D022 Pd$_3$In, -3% (001) biaxial strain, out-of-plane dimension fixed by DFT-r2SCAN => avg. NN distance r$_{NN}$ 2.750 angstrom, minimum distance from Pd to its nearest neighbors 2.750 angstrom, longest center-to-vertex distance in the Pd coordination polyhedron 2.830 angstrom
Pb$_3$Ge$_2$Sn (space group I$\bar{4}$m2), -2.25% (001) biaxial strain, out-of-plane dimension fixed by DFT-r2SCAN => avg. NN distance r$_{NN}$ 2.726 angstrom, minimum distance from Ge to its nearest neighbors 2.666 angstrom, longest center-to-vertex distance in the Ge coordination polyhedron 2.718 angstrom
BaCu2InSe3S (space group Cm), -4.5% uniaxial strain along [010], other dimensions held by DFT-r2SCAN => avg. NN distance r$_{NN}$ 2.493 angstrom, minimum distance from Ba to its nearest neighbors 3.115 angstrom, longest center-to-vertex distance in the Ba coordination polyhedron 3.389 angstrom
Cd$_3$Be$_2$Se$_4$Te (space group R3m), +3% [0001] uniaxial strain, lateral dimensions fixed by DFT-HSE06 => avg. NN distance r$_{NN}$ 2.505 angstrom, minimum distance from Be to its nearest neighbors 2.241 angstrom, longest center-to-vertex distance in the Be coordination polyhedron 2.465 angstrom
sodium hexafluoroiridate(IV) (space group P$\bar{3}$1m), at 10 gigapascals by DFT-r2SCAN => avg. NN distance r$_{NN}$ 1.972 angstrom, minimum distance from Ir to its nearest neighbors 1.925 angstrom, longest center-to-vertex distance in the Ir coordination polyhedron 1.925 angstrom
ordered GaTe$_{0.375}$Se$_{0.625}$ (space group P3m1), +4.5% (0001) biaxial strain, out-of-plane dimension fixed by r2SCAN+D3(BJ) => avg. NN distance r$_{NN}$ 2.520 angstrom, minimum distance from Te to its nearest neighbors 2.661 angstrom, longest center-to-vertex distance in the Te coordination polyhedron 2.664 angstrom
Ag$_2$CoSiTe$_4$ (space group I$\bar{4}$2m), +2.4% (001) biaxial strain, out-of-plane dimension fixed by DFT-r2SCAN => avg. NN distance r$_{NN}$ 2.650 angstrom, minimum distance from Si to its nearest neighbors 2.585 angstrom, longest center-to-vertex distance in the Si coordination polyhedron 2.585 angstrom
Na3Ga3Se4Te2, sheet by DFT-r2SCAN => avg. NN distance r$_{NN}$ 2.551 angstrom, thickness t measured between outermost atomic centres 8.299 angstrom, length of lattice vector a 3.716 angstrom, unit-cell parameter b 18.67 angstrom, average Na-site bond length (4 nearest neighbors) 3.032 angstrom
Ba$_2$CoZnO$_2$S$_2$ (space group P3m1), fixed Sr$_2$CoZnO$_2$S$_2$ cell by DFT-HSE06 => avg. NN distance r$_{NN}$ 2.129 angstrom
Sr$_2$CPNIBr (space group Pm), fixed Ba$_2$CPNIBr cell by DFT-r2SCAN => avg. NN distance r$_{NN}$ 2.395 angstrom, avg. 1NN shell distance (Sr site) 3.292 angstrom
MnAl6 (space group Cmcm), +3.6% shear strain between [001] and [100] by DFT-r2SCAN => avg. NN distance r$_{NN}$ 2.470 angstrom, minimum distance from Mn to its nearest neighbors 2.413 angstrom, longest center-to-vertex distance in the Mn coordination polyhedron 2.612 angstrom
Li$_2$BeSiTe$_4$ (space group P1), +4.5% (001) biaxial strain, out-of-plane dimension fixed by DFT-PBEsol => avg. NN distance r$_{NN}$ 2.481 angstrom, minimum distance from Be to its nearest neighbors 2.269 angstrom, longest center-to-vertex distance in the Be coordination polyhedron 2.467 angstrom